DFT results

LaYAl3 in Cmcm, #63 by r2SCAN -> mean Bader charge (La) 1.37 e, mean Bader charge (Y) 1.53 e, mean Bader charge (Al) -0.97 e
YbRhIn4 in Pmma, #51 by r2SCAN -> mean Bader charge (Yb) 1.34 e, mean Bader charge (Rh) -1.09 e, mean Bader charge (In) -0.06 e
Pd7CuP2 in I4/mmm, #139 by r2SCAN -> mean Bader charge (Pd) -0.06 e, mean Bader charge (Cu) 0.29 e, mean Bader charge (P) 0.07 e
U2Co3Al9 in Cmcm by r2SCAN -> mean Bader charge (U) 0.93 e, mean Bader charge (Co) -3.13 e, mean Bader charge (Al) 0.84 e